## clean Ni(111) single-crystal surface, ordered monolayer of the thiol C6HF5S (R-SH → RS* + ½ H2, R = pentafluorophenyl), surface density 2.75 molecules per nm², 1 in each cell
BEEF-vdW on rev-vdW-DF2 geometries results
remark: not checked against measurements; uncertain by about 0.2 μB; a lower structure may have been missed
coating-induced spin moment change of the ferromagnetic slab: -0.7 μB per molecule

## bare Co(0001), ordered monolayer of the phosphonic acid C18H39O3P (R-PO(OH)2 → RPO3* + H2, R = octadecyl), 3.17 molecules per nm², 1 per cell
rev-vdW-DF2 results
remark: not checked against measurements; uncertain by about 0.2 μB
coating-induced spin moment change of the ferromagnetic slab: 0.3 μB per molecule